DFT results

formula & space group & case & method & remark & ω_max(Γ) [cm⁻¹] \\
\hline
cubic Tl4As3Bi & P-43m, cubic & - & LDA & without LO-TO splitting & 179 \\
cubic NiAlP & F-43m, cubic & - & HSE06 & without LO-TO splitting & 316 \\
rhombohedral tin(IV) selenide (SnSe2) & R3m, rhombohedral & - & rVV10 & doubtful: it relaxed to a cell whose proportions differ from the given one's by over 8%; without LO-TO splitting & 178 \\
orthorhombic oxygen (O) & Cmme, orthorhombic & - & rVV10 & doubtful: it relaxed to a cell whose proportions differ from the given one's by over 8%; without LO-TO splitting & 1490 \\
tetragonal CsKRb2Mg4P4 & I4mm, tetragonal & +2% (100) biaxial strain, out-of-plane dimension fixed & r2SCAN & without LO-TO splitting & 332 \\
monoclinic ordered GaP0.5Sb0.5 & Cm, monoclinic & - & PBEsol & without LO-TO splitting & 352 \\
Ti2TaGe3 & Pmmm & - & PBEsol & without LO-TO splitting & 278 \\
triclinic Sc4GaB3O12 & P-1, triclinic & - & PBEsol & without LO-TO splitting & 1917 \\
orthorhombic MgSi2O5 & Cmcm, orthorhombic & - & SevenNet-l3i5 (machine-learned potential) & without LO-TO splitting & 888 \\
SrPb3S4 & R-3m & -1% uniaxial strain along [1-100] & PBEsol & without LO-TO splitting & 247 \\
orthorhombic Ga4NP2Bi & Pmm2, orthorhombic & - & PET-OMat-S (machine-learned potential) & without LO-TO splitting & 408 \\
cubic zirconium trialuminide (ZrAl3) & Pm-3m, cubic & under 12 GPa pressure & HSE06 & without LO-TO splitting & 382 \\